DFT results

free-standing 2H-WSe₂ monolayer with As at the W site | rev-vdW-DF2 (remark: not checked against measurements) | formation energy when neutral (from solid As and bcc W) 4.21 eV